Calculated properties

Task: estimate the r²SCAN result for monoclinic ScY2 (C2/m) (remark: metallic, and in good metals electrons carry most of the heat).
Answer: bulk-to-shear modulus ratio 1.54, P-wave velocity VP 4.57 km s⁻¹, transverse speed of sound 2.70 km s⁻¹, mean acoustic wave velocity 2.99 km s⁻¹, characteristic Debye temperature Θ 285 K and theoretical minimum κL 0.57 W/mK

Q: What does r²SCAN give for orthorhombic In2CoY (Cmcm) (remark: metallic, and in good metals electrons carry most of the heat)?
A: The bulk-to-shear modulus ratio is 2.12, the P-wave velocity VP is 4.09 km s⁻¹, the transverse speed of sound is 2.20 km s⁻¹, the mean acoustic wave velocity is 2.46 km s⁻¹, the characteristic Debye temperature Θ is 265 K and the theoretical minimum κL is 0.62 W/mK.

Task: estimate the r²SCAN result for monoclinic CaSiO3 (C2/m).
Answer: bulk-to-shear modulus ratio 1.85, P-wave velocity VP 6.85 km s⁻¹, transverse speed of sound 3.84 km s⁻¹, mean acoustic wave velocity 4.27 km s⁻¹, characteristic Debye temperature Θ 554 K and theoretical minimum κL 1.5 W/mK
Experimentally, CaSiO3 (wollastonite, P-1) has a longitudinal speed of sound of 7.48 km/s, a transverse speed of sound of 4.26 km/s and a Debye temperature of 594 K (from elastic constants).

Q: What does r2SCAN+rVV10 give for CsGaSe2-mC64 (C2/c)?
A: The bulk-to-shear modulus ratio is 2.09, the P-wave velocity VP is 3.09 km s⁻¹, the transverse speed of sound is 1.67 km s⁻¹, the mean acoustic wave velocity is 1.87 km s⁻¹, the characteristic Debye temperature Θ is 176 K and the theoretical minimum κL is 0.36 W/mK.